crystal & symmetry & functional & transition temperature T$_c$ calculated with μ* set to 0.10 [K] & transition temperature T$_c$ calculated with μ* set to 0.16 [K] \\
\hline
Co$_2$YB$_2$ & I4/mmm & r2SCAN & 0.00 & 0.00 \\
YRuSi & Pnma & r2SCAN & 3.5 & 1.3 \\
Hf$_2$YN$_3$ & P$\bar{3}$m1 & PBEsol + SOC & 4.6 & 1.5 \\
spinel Rh$_2$CuS$_4$ & - & r2SCAN & 4.4 & 2.0 \\
scandium monogermanide & Cmcm & r2SCAN & 0.00 & 0.00 \\
NbTaC$_2$ & P4/mmm & PBEsol + SOC & 12 & 7.1 \\
D022 hafnium trialuminide & - & PBEsol + SOC & 0.00 & 0.00 \\
GaPtZr & P$\bar{6}$2c & r2SCAN & 1.8 & 0.56 \\
4H-Au & P63/mmc & r2SCAN & 0.00 & 0.00 \\
Cu$_2$ScSi$_2$ & I4/mmm & r2SCAN & 0.00 & 0.00 \\
CuIrBa$_2$ & R3m & r2SCAN & 0.00 & 0.00 \\
TiGeSi & C2/c & r2SCAN & 0.22 & 0.00 \\
Hf3In & Pm-3m & r2SCAN & 0.41 & 0.00 \\
AlNb$_3$C$_2$ & P6$_3$/mmc & r2SCAN & 1.3 & 0.18 \\
PdCo$_2$Te$_4$ & Fd$\bar{3}$m & PBEsol + SOC & 0.00 & 0.00 \\
Hg$_7$Rb$_2$ & P$\bar{3}$m1 & r2SCAN & 2.0 & 1.3 \\
ZrTe$_4$ & P4/mcc & PBEsol + SOC & 0.00 & 0.00 \\
NbTa$_4$ & I4/m & r2SCAN & 12 & 8.5 \\
Ga$_4$Mg$_4$Ca$_3$ & Immm & r2SCAN & 0.86 & 0.16 \\
Zr2NiAs & P21/m & r2SCAN & 0.35 & 0.00 \\
Ti6Sn2As & P-62m & r2SCAN & 0.00 & 0.00 \\
Al$_3$IrCa$_2$ & P6$_3$/mmc & PBEsol + SOC & 0.52 & 0.00 \\
PdNi$_3$Y$_2$Ge$_4$ & P$\bar{4}$m2 & r2SCAN & 0.99 & 0.19 \\
GaY$_2$P & Cmcm & r2SCAN & 0.00 & 0.00 \\
SnNi$_2$Y$_2$ & Immm & r2SCAN & 0.60 & 0.00 \\
Cu$_4$Y$_3$Si$_4$ & Immm & r2SCAN & 0.00 & 0.00 \\
Ti$_2$HfO & Cmmm & r2SCAN & 0.10 & 0.00 \\
In$_3$Pt$_2$NiSc$_3$ & P$\bar{6}$2m & PBEsol + SOC & 1.3 & 0.35 \\
Ir$_5$Sc$_2$P$_2$ & P4/mmm & PBEsol + SOC & 0.00 & 0.00 \\
YbCdPb & P-62m & r2SCAN & 0.00 & 0.00 \\
PbAl$_5$Ba$_5$ & P$\bar{6}$m2 & PBEsol + SOC & 0.41 & 0.00 \\
VYB$_4$ & Pbam & PBEsol & 0.00 & 0.00 \\